Calculated properties

| Formula | Space group | Theory | Result |
|---|---|---|---|
| Li2NdPmSe4 | P2/m, no. 10 | r2SCAN meta-GGA | formation energy -1.93 eV atom⁻¹ |
| C16H22Cl6F2N2Sn | P-1, no. 2 | r²SCAN+rVV10 | effective electron mass at 5° to the a direction 1.8 m_e; conduction-band effective mass 6° off the ac-plane normal 4.1 m_e; effective electron mass along c* 34 m_e |